Sr4TaV3O12 [Im-3m, no. 229] was studied in DFT (r2SCAN), where its D_calc equals 6.11 g/cm³, its decomposition energy (negative if stable) equals 7 meV per atom and its energy of cohesion equals 6.28 eV/atom. Within DFT (r2SCAN), PdNbO4 [P2/c, no. 13] is found to have a D_calc of 6.26 g/cm³, a decomposition energy (negative if stable) of 84 meV per atom and an energy of cohesion of 5.46 eV/atom. BaCoZnAs2 [I-4m2, no. 119] was studied in DFT (PBEsol), where its D_calc equals 6.80 g/cm³, its decomposition energy (negative if stable) equals 148 meV per atom and its density of states at the Fermi energy equals 0.68 per eV per atom. NaFe3Zr2O9 [P-3c1, no. 165] was studied in DFT (r2SCAN), where its D_calc equals 4.98 g/cm³, its decomposition energy (negative if stable) equals 26 meV per atom and its energy of cohesion equals 5.98 eV/atom.